{"compound": "fluorinated α-Al2O3(0001) with 15.3 F/nm²", "system": "reaction Al* + 3 F* + 3 Sn(acac)2(g) → Al vacancy + Al(acac)3(g) + 3 SnF(acac)(g) at a top Al atom (originally bonded to 3 O and 3 F), periodic surface cell, 1.37 nm² in area", "method": "HSE06-D3(BJ)//r2SCAN+rVV10", "remark": "r2SCAN+rVV10 missed its lab check on which materials etch", "overall reaction energy per atom removed [eV]": 2.74}
{"compound": "amorphous oxide with a metal composition of In:Ga:Zn = 3:1:1", "system": "In atom (bonded to 5 O; 3.86 Å from the defect) at an O vacancy holding two H (charge +2; as one H on metal and a hydroxyl; the missing O was bonded to 3 In; nearest metals In at 1.8 Å, In at 2.5 Å, In at 2.7 Å, Zn at 3.3 Å and In at 3.5 Å)", "method": "HSE06 on r2SCAN geometries", "remark": "such values missed their lab check, which had only other elements; a learned potential made the glass; the sign means little, as η is near 1", "¹¹⁵In NQCC (C_Q) [MHz]": 102}
{"compound": "clean Ir(111) surface", "system": "Si atom (in C4H13NSi2; bonded to N and 2 C, and to Ir of the surface; one of 2 alike) of reacted SiMe3(NHSiMe3) (split into C4H13NSi2 (on Ir) and 2 × CH3 (on Ir)), surface coverage 0.98 nm⁻²", "method": "PBEsol ΔSCF on r2SCAN+rVV10 geometries", "remark": "its lab check passed, but had no case like this; other products may be lower", "Si 2p3/2 BE (vs. EF, one-point calibration to experiment) [eV]": 100.31}
{"compound": "trimethylsiloxy-functionalized α-cristobalite SiO2(101) (2.4 OSiMe3 and 2.4 OH per nm²) with adsorbed CF4", "system": "undissociated, 0.61 molecules/nm²", "method": "r2SCAN+rVV10", "remark": "not checked against measurements; one of several forms of this termination", "adsorbate binding energy Eb (more negative = stronger binding) [eV]": -0.31}
{"compound": "amorphous SiBCN with 8% H (modelled as Si28B24N54C8H10)", "system": "reaction B-C + H2 → B-H + H-C of one molecule with one B-C bond, at one 1.64 Å bond picked for a low transition state, with the attacked B bonded to 1 N and 2 C, and the leaving C to 2 B and 2 Si at angles of 91°, 117° and 121° to the bond", "method": "r2SCAN on r2SCAN+rVV10 geometries", "remark": "not checked against measurements; the glass is a bond-switching model; this glass's gap and easiest reactions may be those of defects", "initial-state energy (molecule next to the bond) referenced to the free gas and the bare glass [eV]": -0.06}
{"compound": "clean NiSi(010) slab (Miller indices referred to the Pnma cell with b shortest)", "system": "surface Si atom (bonded to 4 Ni, and to C of the adsorbate; 0.2 Å above the adsorbate-free surface's top heavy atom) beside reacted CF2 (split into CF (on Ni and Si) and F (on Si)), surface coverage 0.89 nm⁻²", "method": "r2SCAN ΔSCF on r2SCAN+rVV10 geometries", "remark": "its lab check passed, but had no case like this; the thin slab distorts; the surface is metastable, as it has a lower form; other products may be lower", "Si 2p3/2 BE (vs. EF, one-point calibration to experiment) [eV]": 99.12, "ΔEB(Si 2p3/2) relative to the substrate line [eV]": -0.45, "initial-state part of BE(Si 2p3/2) − BE(substrate Si 2p3/2) [eV]": -0.42, "final-state term of ΔEB(Si 2p3/2) relative to the substrate peak [eV]": -0.03}
{"compound": "bare Co(0001) surface", "system": "ordered monolayer of the phosphonic acid C4H11O3P (R-PO(OH)2 → RPO3H* + ½ H2, R = butyl), 4.76 molecules/nm², 1 per cell", "method": "r2SCAN+rVV10 on rev-vdW-DF2 geometries", "remark": "not checked against measurements", "monolayer formation energy per molecule from the uncoated substrate and the vapor (negative values favorable) [eV]": -2.15, "bare-substrate work function [eV]": 5.11}
{"compound": "O interstitial in an amorphous In-Ga mixed oxide (In:Ga = 1:5 by moles of metal)", "system": "EF = E_CBM, μ = ½E(O2)", "method": "HSE06", "remark": "a learned potential made the glass; not checked against measurements, and a related check on crystals missed", "formation energy standard deviation among defect sites, charge 0 [eV]": 0.14, "formation energy standard deviation among defect sites, charge -2 [eV]": 0.42}